{"compound": "Tl4Ge8S3", "space_group": "P-3m1", "method": "r2SCAN+rVV10", "theoretical density [g cm⁻³]": 6.39, "cohesive energy per atom [eV/atom]": 3.60}
{"compound": "Ca-Cu-Au compound CaCu4Au", "space_group": "F-43m", "method": "r²SCAN", "theoretical density [g cm⁻³]": 9.18, "E_compound − E_competing phases [meV/atom]": 75, "cohesive energy per atom [eV/atom]": 3.72, "Fermi-level density of states [per eV per atom]": 0.44}
{"compound": "CsGeBi", "space_group": "Pnma", "method": "r²SCAN", "theoretical density [g cm⁻³]": 5.22, "E_compound − E_competing phases [meV/atom]": 55, "cohesive energy per atom [eV/atom]": 2.58}
{"compound": "Na2PbNiO4", "space_group": "C2/m", "method": "r2SCAN+U", "theoretical density [g cm⁻³]": 6.59}
{"compound": "lithium tungsten oxide Li4WO5", "space_group": "I4", "method": "r2SCAN+U", "theoretical density [g cm⁻³]": 5.48, "E_compound − E_competing phases [meV/atom]": 32}
{"compound": "gold niobium telluride Au3NbTe4", "space_group": "P2/m", "method": "r2SCAN+rVV10", "theoretical density [g cm⁻³]": 9.46, "E_compound − E_competing phases [meV/atom]": 186, "cohesive energy per atom [eV/atom]": 3.59, "Fermi-level density of states [per eV per atom]": 0.46}
{"compound": "Ag3NOF8", "space_group": "P4/n", "method": "r2SCAN+rVV10", "theoretical density [g cm⁻³]": 4.70, "E_compound − E_competing phases [meV/atom]": -5, "cohesive energy per atom [eV/atom]": 2.98}
{"compound": "lithium nickel silicide LiNi2Si", "space_group": "Fm-3m", "method": "r²SCAN", "theoretical density [g cm⁻³]": 6.13, "E_compound − E_competing phases [meV/atom]": -47, "cohesive energy per atom [eV/atom]": 4.37, "Fermi-level density of states [per eV per atom]": 0.54}
{"compound": "triclinic CuWO4", "method": "r2SCAN+U", "theoretical density [g cm⁻³]": 7.73, "E_compound − E_competing phases [meV/atom]": -7, "experimental value": "density = 7.5 g/cm³ (298 K)"}
{"compound": "GaCrF6", "space_group": "R32", "method": "r2SCAN+U", "theoretical density [g cm⁻³]": 4.22, "E_compound − E_competing phases [meV/atom]": 0}
{"compound": "Na3Cu9Hf4Ti2O18", "space_group": "C2", "method": "r²SCAN", "theoretical density [g cm⁻³]": 6.20, "E_compound − E_competing phases [meV/atom]": 45, "cohesive energy per atom [eV/atom]": 5.68}
{"compound": "hafnium germanide HfGe2", "space_group": "Fddd", "method": "r²SCAN", "theoretical density [g cm⁻³]": 10.19, "E_compound − E_competing phases [meV/atom]": 48, "cohesive energy per atom [eV/atom]": 5.14, "Fermi-level density of states [per eV per atom]": 0.32}
{"compound": "Ti2Os2Ir2ZnSi", "space_group": "R-3m", "method": "r²SCAN", "theoretical density [g cm⁻³]": 14.36, "E_compound − E_competing phases [meV/atom]": 9, "cohesive energy per atom [eV/atom]": 6.46, "Fermi-level density of states [per eV per atom]": 0.01}
{"compound": "AgAu3O6", "space_group": "P1", "method": "r²SCAN", "theoretical density [g cm⁻³]": 10.07, "E_compound − E_competing phases [meV/atom]": 43, "cohesive energy per atom [eV/atom]": 3.15}
{"compound": "MgCo2Ti9I6", "space_group": "Pmm2", "method": "r²SCAN", "theoretical density [g cm⁻³]": 4.51, "E_compound − E_competing phases [meV/atom]": 77, "cohesive energy per atom [eV/atom]": 3.91, "Fermi-level density of states [per eV per atom]": 0.24}
{"compound": "Be6Al6C3Se5S4", "space_group": "P2", "method": "r²SCAN", "theoretical density [g cm⁻³]": 3.36, "E_compound − E_competing phases [meV/atom]": 23, "cohesive energy per atom [eV/atom]": 4.65}